DFT results

According to r2SCAN, Zr5S2 (space group C2/c) has a shear modulus of 46.5 GPa, a Young's modulus of 124 GPa, a Poisson ratio of 0.33, a density of 6.28 g/cm³, a hydrostatic bulk modulus of 125 GPa and a universal anisotropy index of 0.52.

At the r2SCAN level, CoSn-type PbRh shows a shear modulus of 56.0 GPa, a Young's modulus of 146 GPa, a Poisson ratio of 0.31, a density of 12.3 g/cm³, a hydrostatic bulk modulus of 125 GPa and a universal anisotropy index of 0.13.